Computed values

* cubic GaSb, yttrium-on-gallium substitution (YGa): r2SCAN+rVV10 Bader charge of the Y atom (defect charge 0) 1.67 e
* B4 ZnO, yttrium-on-zinc substitution (YZn): r2SCAN meta-GGA Bader charge of the Y atom (defect charge +1) 2.16 e
* fluorinated bixbyite Y2O3(111), with 3.1 F per nm², top Y atom (originally bonded to 3 O and 3 F) carrying 1 hfac (the surface has 1 F fewer), 1.94 nm² cell: r2SCAN+rVV10 (remark: a state may be metastable) Bader charge of the Y atom 2.23 e, total Bader charge of the ligands -0.93 e, outward displacement of the Y atom 0.01 Å, length of the Y atom's shortest bond to the surface 2.16 Å, number of the Y atom's remaining bonds to the surface 5
* wurtzite InN (P63mc), Y on In's site: r2SCAN meta-GGA Bader charge of the Y atom (defect charge 0) 2.01 e
* YF3(010), top Y atom (originally bonded to 8 F) carrying 1 hfac (the surface has 1 F fewer), 1.66 nm² cell: r2SCAN+rVV10 Bader charge of the Y atom 2.42 e, total Bader charge of the ligands -0.79 e, outward displacement of the Y atom 0.09 Å, length of the Y atom's shortest bond to the surface 2.25 Å, number of the Y atom's remaining bonds to the surface 7
* B-Ta2O5 (C2/c, monoclinic), yttrium-on-tantalum substitution (YTa): r2SCAN meta-GGA Bader charge of the Y atom (defect charge 0) 2.27 e, Bader charge of the Y atom (defect charge -2) 2.27 e
* ferroelectric LiNbO3 (R3c, rhombohedral), yttrium-on-lithium substitution (YLi): r2SCAN meta-GGA Bader charge of the Y atom (defect charge +2) 2.23 e
* 2H-MoS2, yttrium-on-molybdenum substitution (YMo): r2SCAN+rVV10 (remark: this charge state isn't settled) Bader charge of the Y atom (defect charge -1) 1.74 e